DFT results

WC gives triclinic V2AlZn2 (P1) (remark: doubtful: it includes the strain energy of another functional's geometry) an E_mix (ref. V2Al3 and V2Zn3, both C2/m) of 22.61 meV/atom.